Calculations on orthorhombic TiTaNbRu₃ (space group Amm2, #38) ((010) plane strained biaxially by -3.6%) with r²SCAN yield a volume of 14.8 Å³ per atom.
With GGA-PBE, we obtain for tetragonal MoWO₆ (space group P4/mmm, #123) ((001) plane strained biaxially by +0.5%) a volume of 14.1 Å³ per atom.
Calculations on orthorhombic LaTiNO₂ (space group Pmma, #51) with r²SCAN yield a volume of 12.3 Å³ per atom.
Calculations on orthorhombic Sr₂ZrHfO₆ (space group Amm2, #38) (under 4 GPa) with GGA-PBE yield a volume of 14.0 Å³ per atom.